GGA-PBE run on GaNaSSe (space group P3m1) finished: average volume per atom = 21 Å^3/atom
GGA-PBE run on MoW2Si6 (space group C222) finished: average volume per atom = 14 Å^3/atom